DFT results

## isolated slab with 6 metal-atom layers built from bulk P21/c Hf$_{0.5}$Zr$_{0.5}$O$_{2}$ in the (010) orientation, Hf and Zr ordered in alternating planes, 1 × (O → 2 F) per face per 27 Å² surface cell
HSE06 on r²SCAN+rVV10 geometries results
remark: this method missed its lab check; the k-mesh can miss a band edge
bulk-referenced IP of the surface with the higher vacuum energy: 9.06 eV
ionisation energy from the bulk band edge (face with the lower vacuum level): 8.76 eV